Calculated properties

tetragonal Ca2PtSe (P4/mmm, No. 123)
functional: GGA-PBEsol
lowest zone-center optical phonon frequency (negative if imaginary): 40.88 cm^-1

tetragonal Ti4Mo4C3N (I4mm, No. 107)
functional: BEEF-vdW
ΔHf: -0.67 eV per atom

In2PSb (P3m1)
functional: PET-MAD-S 1.6 (machine-learned potential)
bulk modulus B0: 52 GPa

monoclinic Pt2Br5ClI2 (Cm, No. 8)
functional: PET-OMAD-S+D3(BJ) (machine-learned potential)
ΔHf: -0.53 eV per atom

trigonal CsInCdBr6 (P312, No. 149)
functional: HSE
lowest zone-center optical phonon frequency (negative if imaginary): 34.13 cm^-1

monoclinic Ba2Ag5LaSe5S (Cm, No. 8)
functional: r²SCAN
distance from barium to the closest atom in its first coordination shell: 3.297 Å
maximum distance from Ba to its first-shell neighbors: 3.365 Å

orthorhombic ordered MnAl1.5In0.5 (Fmmm, No. 69)
functional: AM05
electronic density of states near the Fermi level (within about 0.4 eV): 0.655 states/eV per atom
spin polarization near EF: -18.70 %
largest on-site spin moment: 1.679 μB

rhombohedral YZrFeAl3 (R3m, No. 160)
functional: r²SCAN
magnetic moment per atom: 0.24 μB per atom